First-principles data

Calculations on a neutral W monovacancy (V_W) in tetragonal WO3 (P4/mmm, #123) (32-atom simulation cell, +2% equibiaxial strain parallel to (001)) with GGA-PBEsol yield a net spin magnetisation per cell of 5.92 Bohr magnetons and a largest on-site spin moment of 0.657 Bohr magnetons.
Calculations on As substituting for Te (site 3 of 3) in Ga4Te3S (P3m1) (16.7% As) with PBE+D3(BJ) (remark: doubtful) yield a net spin magnetisation per cell of 0.103 Bohr magnetons and a largest on-site spin moment of 0.035 Bohr magnetons.
With r²SCAN, we obtain for In substituting for Ge (site 3 of 3) in Ge3Si3N8 (Cc) (1 in 6) (remark: doubtful) a net spin magnetisation per cell of 0.000 Bohr magnetons and a largest on-site spin moment of 0.000 Bohr magnetons.
With r²SCAN, we obtain for Ag substituting for Si (site 2 of 2) in SnSi3O8 (Cmmm) (1 in 6) (remark: doubtful) a net spin magnetisation per cell of 0.500 Bohr magnetons and a largest on-site spin moment of 0.165 Bohr magnetons.
With r²SCAN, we obtain for C at the N position (C_N) (site 2 of 4) in rhombohedral Ga5AlN6 (R3, #146) (1/24 substitution) a net spin magnetisation per cell of 1 Bohr magnetons and a largest on-site spin moment of 0.207 Bohr magnetons.
Calculations on As at the S position (As_S) (site 1 of 3) in hexagonal WMoS3Te (P-6m2, #187) (1/18 substitution) with PBE+D3(BJ) (remark: doubtful) yield a net spin magnetisation per cell of 0.248 Bohr magnetons and a largest on-site spin moment of 0.031 Bohr magnetons.
Calculations on a neutral Ga monovacancy (V_Ga) in orthorhombic GaAlPAs (Pmm2, #25) (periodic cell with 32 atoms) with LDA (remark: doubtful: the moment doesn't fit the electron count, so bands are partly filled on this k-mesh) yield a net spin magnetisation per cell of 1.665 Bohr magnetons and a largest on-site spin moment of 0.129 Bohr magnetons.
Calculations on Mn at the Li position (Mn_Li) (site 1 of 2) in β-Li3PO4 (Pmn2_1, #31) (with 16.7% manganese) with GGA-PBEsol yield a net spin magnetisation per cell of 4 Bohr magnetons.
With PBE+D3(BJ), we obtain for a neutral As monovacancy (V_As) (site 2 of 2) in orthorhombic ordered AlP0.25As0.75 (Amm2, #38) (periodic cell with 32 atoms) (remark: doubtful: the moment doesn't fit the electron count, so bands are partly filled on this k-mesh) a net spin magnetisation per cell of 0.791 Bohr magnetons and a largest on-site spin moment of 0.046 Bohr magnetons.
With PBE+D3(BJ), we obtain for Sb substituting for Se in VSe2 (P-3m1) (under +1.5% of biaxial strain in the (0001) plane, 1 in 16) (remark: doubtful) a net spin magnetisation per cell of 0.163 Bohr magnetons.
With LDA, we obtain for a neutral S monovacancy (V_S) (site 1 of 4) in monoclinic ZrSn3S8 (C2/m, #12) (periodic cell with 24 atoms) a net spin magnetisation per cell of 0.000 Bohr magnetons and a largest on-site spin moment of 0.000 Bohr magnetons.
With GGA-PBE, we obtain for a neutral Si monovacancy (V_Si) (next to 1 C) in trigonal GeSiCSn (P3m1, #156) (periodic cell with 32 atoms) (remark: doubtful) a net spin magnetisation per cell of 0.320 Bohr magnetons and a largest on-site spin moment of 0.248 Bohr magnetons.